Calculated properties

According to rev-vdW-DF2, the (010) surface of orthorhombic MgSiN2 (space group Pna21) (9.7 Å film) (remark: doubtful: it includes the strain energy of another functional's geometry) has a surface energy γ of 2.27 J/m2.

At the WC level, a (0 0 1)-oriented surface of TiO<sub>2</sub> (titanium dioxide) (space group Pnma, no. 62) (13.5 Å film) (remark: doubtful: it includes the strain energy of another functional's geometry) shows a surface energy γ of 0.82 J/m2. In experiments on TiO2 (rutile, P42/mnm), the mean surface energy is 2.2 J/m² (anhydrous surface).

According to PBEsol, a (1 1 0)-oriented surface of NbN (niobium nitride) (space group I4<sub>1</sub>md, no. 109) (7.2 Å film) (remark: doubtful: it includes the strain energy of another functional's geometry) has a surface energy γ of 3.06 J/m2.

According to SevenNet-0 (machine-learned potential), a TaTiSi<sub>4</sub>(0 1 0) slab (space group Amm2, no. 38) (7.1 Å film) has a surface energy γ of 1.60 J/m2.